Simulation summary

Task: estimate the HLE17 result for Ge substituting for Bi in demicheleite-(Cl) (BiSCl) (Pnma) (1 in 8).
Answer: total magnetization of the cell 0.998 Bohr magnetons and maximum local spin moment 0.291 Bohr magnetons

Task: estimate the LDA result for antimony replacing sulfur (site 1 of 2) in a sheet of ZrS2Br2 (25% Sb).
Answer: total magnetization of the cell 1 Bohr magnetons and maximum local spin moment 0.191 Bohr magnetons

Q: What does r2SCAN+rVV10 give for Cd substituting for Fe in La2FeAlO6 (I4/m) (1 in 4) (remark: not the ground state)?
A: The total magnetization of the cell is 14 Bohr magnetons and the maximum local spin moment is 4.001 Bohr magnetons.

Task: estimate the r2SCAN+D3(BJ)-ATM result for Si substituting for O in delafossite CuInO2 (R-3m) (1 in 26).
Answer: total magnetization of the cell 2 Bohr magnetons and maximum local spin moment 0.293 Bohr magnetons

Task: estimate the r²SCAN result for bismuth replacing tin in Cu2CdSnS2Se2 (Fmm2) (1 in 4) (remark: doubtful: the moment doesn't fit the electron count, so bands are partly filled on this k-mesh).
Answer: total magnetization of the cell 0.864 Bohr magnetons and maximum local spin moment 0.088 Bohr magnetons

Task: estimate the HSE result for a neutral missing hafnium atom in Hf2Fe7 (C2/m) (36-atom cell).
Answer: total magnetization of the cell 68 Bohr magnetons and maximum local spin moment 3.070 Bohr magnetons

Q: What does GGA-PBEsol give for C substituting for N (site 1 of 6) in Sc4InAlN6 (P3m1) (1 in 24) (remark: doubtful)?
A: The total magnetization of the cell is 0.419 Bohr magnetons and the maximum local spin moment is 0.122 Bohr magnetons.

Task: estimate the GGA-PBEsol result for a neutral manganese self-interstitial in K2H2MnOF5 (P21/m) (44-atom cell) (remark: not the ground state).
Answer: total magnetization of the cell 23 Bohr magnetons

Task: estimate the HSE result for a neutral Fe vacancy in SrAcFeO4 (I4mm) (35-atom cell).
Answer: total magnetization of the cell 17 Bohr magnetons and maximum local spin moment 3.570 Bohr magnetons

Q: What does r2SCAN+D3(BJ)-ATM give for F substituting for O (site 3 of 6) in ZnIn2VO6 (P1) (1 in 18)?
A: The total magnetization of the cell is 4 Bohr magnetons and the maximum local spin moment is 1.598 Bohr magnetons.

Task: estimate the r²SCAN result for a neutral fluorine self-interstitial in potassium tetrafluorobromate (I4/mcm) (24-atom cell).
Answer: total magnetization of the cell 1 Bohr magnetons and maximum local spin moment 0.460 Bohr magnetons

Q: What does r²SCAN give for a neutral missing magnesium atom in RbMgBi (P4/nmm) (24-atom cell) (remark: doubtful: the moment doesn't fit the electron count, so bands are partly filled on this k-mesh)?
A: The total magnetization of the cell is 1.111 Bohr magnetons and the maximum local spin moment is 0.158 Bohr magnetons.

Task: estimate the rMS-RPBEl result for Ga substituting for Sn in Al2SnO5 (Cmcm) (1 in 6).
Answer: total magnetization of the cell 1 Bohr magnetons and maximum local spin moment 0.213 Bohr magnetons

Task: estimate the r²SCAN result for a neutral missing aluminum atom in Sc5AlN6 (Pmmm) (48-atom cell) (remark: doubtful).
Answer: total magnetization of the cell 0.359 Bohr magnetons and maximum local spin moment 0.075 Bohr magnetons

Task: estimate the LDA result for neutral lead on the lithium site (site 2 of 2) in Li2CaPbCl6 (R3) (30-atom cell).
Answer: total magnetization of the cell 1 Bohr magnetons and maximum local spin moment 0.385 Bohr magnetons

Q: What does SOGGA give for cadmium replacing indium in Zn2InAl3O8 (R-3m) (1 in 4)?
A: The total magnetization of the cell is 0.999 Bohr magnetons and the maximum local spin moment is 0.109 Bohr magnetons.